Computed values

When Cu_{Si} in 3C-SiC (3C polytype, charge 0, spin 3/2, about Td symmetry, nucleus: Cu with 4 C at 2.01 Å, part of the defect and with the most spin) is calculated with HSE06 (remark: not checked against measurements), the e²Qq/h for ⁶³Cu is 0.00 MHz.